DFT results

PBE predicts that PbSb2O6 (R-3m) (at 4.5 GPa) has a cell length a of 10.45 Å, a unit-cell edge length c of 11.15 Å, a mass per unit volume of 7.742 g/cm3, a mean nearest-neighbour (NN) spacing of 2.052 Å, a minimum first-shell coordination distance d_min of Pb of 2.408 Å and a largest Pb–ligand distance in the first coordination shell of 2.784 Å.